Formula, Symmetry, Case, lab value, Method, Remark, Result
Fe5V, Cmmm, -, -, DFT (r2SCAN), doubtful, density 7.696 g/cm^3; mean nearest-neighbour (NN) spacing 2.476 angstrom; lattice parameter a 2.930 angstrom; lattice parameter b 12.08 angstrom; cell parameter along the c axis 4.026 angstrom; mean distance between the iron site and the 12 closest atoms 2.608 angstrom
AgPt3, Pmm2, -, -, DFT (r2SCAN), -, density 18.31 g/cm^3; mean nearest-neighbour (NN) spacing 2.748 angstrom; lattice parameter a 2.748 angstrom; lattice parameter b 4.709 angstrom; cell parameter along the c axis 4.858 angstrom; mean distance between the platinum site and the 12 closest atoms 2.811 angstrom
HfSiC2, P63mc, -, -, DFT (r2SCAN), -, density 7.303 g/cm^3; mean nearest-neighbour (NN) spacing 1.947 angstrom; lattice parameter a 3.360 angstrom; cell parameter along the c axis 10.73 angstrom; mean distance between the hafnium site and the 4 closest atoms 2.117 angstrom
Hg3Pb2Te5, I-4m2, -, -, DFT-PBEsol, -, density 7.016 g/cm^3; mean nearest-neighbour (NN) spacing 2.892 angstrom; lattice parameter a 4.730 angstrom; cell parameter along the c axis 35.00 angstrom; mean distance between the lead site and the 4 closest atoms 3.114 angstrom
Nb5TaC6, Amm2, -, -, DFT (r2SCAN), -, density 8.570 g/cm^3; mean nearest-neighbour (NN) spacing 2.267 angstrom; lattice parameter a 5.728 angstrom; lattice parameter b 3.057 angstrom; cell parameter along the c axis 15.88 angstrom; mean distance between the carbon site and the 6 closest atoms 2.273 angstrom
Ga7Bi2, P-31m, -, -, DFT (r2SCAN), -, density 7.590 g/cm^3; mean nearest-neighbour (NN) spacing 2.901 angstrom; lattice parameter a 5.649 angstrom; cell parameter along the c axis 7.174 angstrom; mean distance between the gallium site and the 12 closest atoms 3.136 angstrom
Au4TeSeS6, P1, -, -, DFT (r2SCAN), -, density 6.645 g/cm^3; lattice parameter a 6.612 angstrom; lattice parameter b 6.704 angstrom; mean distance between the gold site and the 4 closest atoms 2.726 angstrom
Sc4CSeS2, Cmme, -, -, DFT (r2SCAN), -, density 4.004 g/cm^3; mean nearest-neighbour (NN) spacing 2.439 angstrom; lattice parameter a 7.278 angstrom; lattice parameter b 10.47 angstrom; cell parameter along the c axis 7.290 angstrom
HgCd2BeMg2S6, Pm, -, -, DFT (r2SCAN), -, density 4.160 g/cm^3; mean nearest-neighbour (NN) spacing 2.357 angstrom; lattice parameter a 6.911 angstrom; lattice parameter b 3.970 angstrom; cell parameter along the c axis 9.825 angstrom; lattice angle β of the conventional cell 90.44 degrees
YIn2Hf3C5N, P1, -, -, DFT (r2SCAN), -, density 9.448 g/cm^3; mean nearest-neighbour (NN) spacing 2.263 angstrom; lattice parameter a 5.776 angstrom; lattice parameter b 5.848 angstrom; cell parameter along the c axis 5.940 angstrom; mean distance between the indium site and the 6 closest atoms 2.506 angstrom
Mo6Ta5Nb, Immm, -, -, DFT (r2SCAN), -, density 13.09 g/cm^3; mean nearest-neighbour (NN) spacing 2.782 angstrom; lattice parameter a 4.547 angstrom; lattice parameter b 6.429 angstrom; cell parameter along the c axis 13.66 angstrom; mean distance between the tantalum site and the 8 closest atoms 2.786 angstrom
P2O2Se, I4/mmm, -, -, DFT (r2SCAN), -, density 4.541 g/cm^3; mean nearest-neighbour (NN) spacing 2.194 angstrom; lattice parameter a 3.435 angstrom; cell parameter along the c axis 10.72 angstrom; mean distance between the phosphorus site and the 4 closest atoms 2.012 angstrom
Pd4NiAgSn2, Pmmm, -, -, DFT (r2SCAN), -, density 10.87 g/cm^3; mean nearest-neighbour (NN) spacing 2.777 angstrom; lattice parameter a 3.901 angstrom; lattice parameter b 4.045 angstrom; cell parameter along the c axis 8.030 angstrom; mean distance between the silver site and the 12 closest atoms 2.813 angstrom
SnZnGePAs, P1, -, -, DFT (r2SCAN), -, density 5.484 g/cm^3; mean nearest-neighbour (NN) spacing 2.453 angstrom; lattice parameter a 3.950 angstrom; lattice parameter b 4.811 angstrom; cell parameter along the c axis 6.256 angstrom; mean distance between the zinc site and the 4 closest atoms 2.531 angstrom
HfCrCN, R3m, -, -, DFT-PBEsol, not the ground state, density 10.42 g/cm^3; mean nearest-neighbour (NN) spacing 2.127 angstrom; lattice parameter a 3.119 angstrom; cell parameter along the c axis 14.56 angstrom; mean distance between the chromium site and the 6 closest atoms 2.122 angstrom
HfSSe, Pm, -, -, r2SCAN+rVV10, -, density 6.743 g/cm^3; mean nearest-neighbour (NN) spacing 2.578 angstrom; lattice parameter a 6.380 angstrom; lattice parameter b 3.686 angstrom; cell parameter along the c axis 12.13 angstrom; lattice angle β of the conventional cell 90.55 degrees
C5H4N2Se2, P2_1/m, -, -, r2SCAN+D3(BJ), -, density 2.710 g/cm^3; mean nearest-neighbour (NN) spacing 1.259 angstrom; lattice parameter a 6.808 angstrom; lattice parameter b 5.627 angstrom; cell parameter along the c axis 8.201 angstrom; lattice angle β of the conventional cell 102.7 degrees
lithium azide, R-3m, -, LiN3 (C2/m): density = 1.83 g/cm³ (298 K), DFT-PBEsol, -, density 1.873 g/cm^3; mean nearest-neighbour (NN) spacing 1.442 angstrom; lattice parameter a 3.244 angstrom; cell parameter along the c axis 14.29 angstrom; mean distance between the lithium site and the 6 closest atoms 2.224 angstrom
WCo2Pt, I-4m2, spins alternating (100) planes, -, DFT-PBEsol, -, density 16.43 g/cm^3; mean nearest-neighbour (NN) spacing 2.577 angstrom
Co2Sc2Mg3, C2/m, -, -, DFT-PBEsol, -, density 3.683 g/cm^3; mean nearest-neighbour (NN) spacing 2.506 angstrom; lattice parameter a 9.602 angstrom; lattice parameter b 3.953 angstrom; cell parameter along the c axis 6.728 angstrom; lattice angle β of the conventional cell 97.61 degrees
AgSn, Pm-3m, -, -, DFT (r2SCAN), -, density 8.512 g/cm^3; mean nearest-neighbour (NN) spacing 3.062 angstrom; lattice parameter a 3.536 angstrom; mean distance between the tin site and the 8 closest atoms 3.062 angstrom
Ag3PO4, P-43n, +0.8% uniaxial strain along [001], "unstrained Ag3PO4 (cubic, P-43n): density = 6.37 g/cm³ (298 K)", hybrid DFT (HSE06), -, density 6.239 g/cm^3; mean nearest-neighbour (NN) spacing 1.863 angstrom; minimum first-shell distance around O 1.546 angstrom; largest O–ligand distance in the first coordination shell 1.546 angstrom; average transverse strain -0.305 %
RuNiAl, P3m1, -, -, DFT-PBEsol, -, density 7.996 g/cm^3; mean nearest-neighbour (NN) spacing 2.514 angstrom; lattice parameter a 2.692 angstrom; cell parameter along the c axis 12.36 angstrom; mean distance between the ruthenium site and the 12 closest atoms 2.643 angstrom
VNb3O6, P6_322, -, -, DFT (r2SCAN), -, density 6.102 g/cm^3; mean nearest-neighbour (NN) spacing 2.084 angstrom; lattice parameter a 5.048 angstrom; cell parameter along the c axis 10.49 angstrom; mean distance between the vanadium site and the 6 closest atoms 2.069 angstrom